Simulation summary

We ran r²SCAN on an O atom (bonded to 2 In, 1 Ga and 1 Zn; 3.64 Å from the defect) (the higher in coupling of 2 such) at interstitial H (charge -1; as a hydroxyl; nearest metals Zn at 2.5 Å, Ga at 2.8 Å, In at 2.9 Å, Zn at 3.0 Å and Ga at 3.1 Å) in a-InGaZnO4 obtained at a quenching rate of 270 K ps⁻¹ (remark: such values missed their lab check; a learned potential made the glass; metals trap two of the electrons, and in HSE06 such forms are almost never as stable as charge +1; includes a lasting rearrangement of the glass) and found that its electric quadrupole coupling constant C_Q of the O-17 nucleus is 4.41 MHz and its η_Q is 0.19.
When an O atom (bonded to 4 Zn at 1.87 to 2.14 Å) in amorphous In-Ga-Zn oxide (In:Ga:Zn = 1:1:4) (defect-free, quenched sample 1) is calculated with LAK on r2SCAN geometries (remark: such values missed their lab check; a learned potential made the glass; the sign means little, as η is near 1), the electric quadrupole coupling constant C_Q of the O-17 nucleus is -3.18 MHz.